First-principles data

Calculations on a free pair of neutral manganese and yttrium atoms (lowest-energy state found, zero impact parameter, as a function of c.m. collision energy) with scalar-relativistic ωB97M-V (remark: not checked against measurements) yield a r_min at 1 eV of 2.076 angstrom, a r_min at 3 eV of 1.739 angstrom, a r_min at 10 eV of 1.475 angstrom, a r_min at 30 eV of 1.251 angstrom, a r_min at 100 eV of 1.007 angstrom and a r_min at 300 eV of 0.801 angstrom.

With RPBE on rescaled r2SCAN geometries, we obtain for the Ti-O pair (Ti on Mo's site and interstitial O) in Mo (Im-3m) (108-site supercell, 1.87 Å apart, sharing 4 host neighbours, O beside 5 Mo) (remark: not checked against measurements) an E_bind (> 0 attractive, < 0 repulsive) of 0.765 eV.